Simulation summary

Within r2SCAN, copper zirconium arsenide (Cu₂ZrAs₂) in No. 164 is found to have a density of states within about 0.2 eV of the Fermi level of 0.141 states/eV per atom.